First-principles data

surface dissociation step CoF2* + * → CoF* + F* on Co/Si-terminated CoSi2(110) by rev-vdW-DF2 -> r(Co···F) of the scissile bond in the transition structure 2.33 Å, transition-state imaginary-mode wavenumber with immobile slab atoms, sign dropped 219 1/cm, net QTAIM charge on the adsorbate in the transition state -0.89 e, ΔZPE‡ (forward) -0.02 eV